{"formula": "SrMg2BiSb", "sg": "P3m1, no. 156", "xc": "r²SCAN and r²SCAN+rVV10", "highest polar LO phonon frequency [cm-1]": 257}
{"formula": "barium aluminosilicate", "sg": "P-3, no. 147", "xc": "r²SCAN", "strongest infrared line wavenumber [cm-1]": 928, "intensity of the strongest IR band [km/mol]": 3559, "sum of IR intensities [km/mol]": 8628, "highest polar LO phonon frequency [cm-1]": 1264}
{"formula": "Zn2GaTaN4", "sg": "Pmn21, no. 31", "case": "calculated at 300 K", "xc": "r²SCAN", "ω at 50% κ_ph accumulation (100 nm grains) [cm-1]": 95, "ω at 90% κ_ph accumulation (100 nm grains) [cm-1]": 173}
{"formula": "Y5Mo2O12", "sg": "Pmn21, no. 31", "xc": "r²SCAN+U and HSE06", "highest polar LO phonon frequency [cm-1]": 796}
{"formula": "tungsten diselenide", "sg": "P-6m2, no. 187", "xc": "r²SCAN+rVV10 and r²SCAN", "remark": "signs depend on the cell's orientation", "piezoelectric constant e22 [C m⁻²]": 0.17}
{"formula": "HgZnTe2", "sg": "P-4m2", "xc": "r²SCAN + SOC", "remark": "The undoped crystal's own electrons and holes change the coefficient by 10 μV/K or more up to 10¹⁸ per cm³ at 600 K and up to 10¹⁹ at 900 K, and the second set's often at heavier doping and lower temperature too. Those values, of which some even have their sign reversed, hang on the gap, and on giving electrons and holes the same relaxation time. r2SCAN usually makes a gap too narrow. HSE06 gives these bands a gap of 0.67 eV", "ratio of electrical conductivity to relaxation time at room temperature without doping [×10¹⁸ per Ω m s]": 0.0020, "ratio of electrical conductivity to relaxation time at 600 K without doping [×10¹⁸ per Ω m s]": 0.11, "ratio of electrical conductivity to relaxation time at 900 K without doping [×10¹⁸ per Ω m s]": 0.51}
{"formula": "In4Sb3Se", "sg": "I-42m, no. 121", "xc": "PBEsol + SOC", "superconducting critical temperature T_c at μ* = 0.10 [K]": 0.19, "superconducting critical temperature T_c at μ* = 0.16 [K]": 0.00}
{"formula": "AgGaSnTe4", "sg": "I-4", "xc": "r²SCAN and r²SCAN+rVV10", "remark": "signs depend on the cell's orientation", "electro-optic coefficient r41 [pm/V]": -8.96, "electro-optic coefficient r63 [pm/V]": -7.66, "electro-optic coefficient r51 [pm/V]": 3.69, "electro-optic coefficient r13 [pm/V]": 2.69}